r2SCAN meta-GGA run on AuCuFe2O4 (space group P-6m2), -2.4% biaxial strain in the (0001) plane finished: ε⊥ (normal to the (0001) plane) = 1.258 %
GGA-PBEsol run on Eu₃SnZnTe₅ (space group R3m), biaxially strained by +1.5% in the (0001) plane finished: ε⊥ (normal to the (0001) plane) = -1.570 %
r2SCAN meta-GGA run on Hf₂Zr₂CN₃ (space group P3m1), biaxially strained by +1.5% in the (0001) plane finished: ε⊥ (normal to the (0001) plane) = -0.515 %
r²SCAN+D3(BJ) run on SnPt₃Te₈ (space group P3̄m1), biaxially strained by -1% in the (0001) plane finished: ε⊥ (normal to the (0001) plane) = 1.281 %